Computed values

According to HSE06, interstitial O near the SiO2/Si0.5Ge0.5(001) interface, with Si0.5Ge0.5 strained to match Si (Si0.5Ge0.5 side of interface 2 at 0.9 Å, 1 Ge + 1 Si bonded (q = 0) and 2 Si bonded (q = -2)) (remark: one site in one model; one charge is only metastable; its rebonding leaves an atom further out short of a bond; its depth differs with its charge; this method missed its lab check; includes rebonding) has a defect transition level above the valence band of Si0.5Ge0.5 for charge -1 → 0, without lattice relaxation after the transition of 0.28 eV, a Franck-Condon relaxation energy in charge state 0 after the vertical transition from -1 of 1.33 eV and a configuration-coordinate difference ΔQ between the 0 and -1 charge states of 19.7 amu^½ Å.